## adsorbed cyclo-CH2CH2CH2CH2CH2 on the (10-15) surface of ruthenium
rev-vdW-DF2 results
nearest-neighbour H_ads–Ru_surf distance: 2.00 angstrom
adsorbate C–H bond length: 1.15 angstrom
maximum C-C bond length within the adsorbate: 1.55 angstrom